| formula | space group | system | method | V/N [Å^3/atom] |
|---|---|---|---|---|
| ordered AlSb₀.₇₅P₀.₂₅ | P-43m | +1% uniaxial deformation along [111] | WC | 27.4 |